{"formula": "Si dangling bond with two C back-bonds and one N back-bond near the nitridated SiO2/4H-SiC(11-20) interface", "case": "0.6 Å into the 4H-SiC from interface 2, total charge -1, reaction: Si-H + H in a bond of the channel → bare Si + H2", "xc": "r2SCAN", "remark": "one path at one site in one model; the bonds that change differ from those named; the same calculation in HSE06 missed its lab check", "energy of the initial state relative to the neutral dangling bond alone, H2 in the gas and an electron at the conduction edge of 4H-SiC [eV]": -0.67, "energy of the transition state relative to the neutral dangling bond alone, H2 in the gas and an electron at the conduction edge of 4H-SiC [eV]": 0.86, "energy of the final state relative to the neutral dangling bond alone, H2 in the gas and an electron at the conduction edge of 4H-SiC [eV]": 0.34}